We ran r2SCAN on a pair made of a W-site vacancy and H at an interstitial site (V_W–H_i) in 2H-tungsten disulfide (space group P6_3/mmc) (2H polytype, lattice fixed to experiment, defect charge -1, point group Cs) (remark: the ground state's spin is unsure) and found that its H–S bond length at the defect is 1.353 Å and its net integrated spin magnetization is 2 μ_B.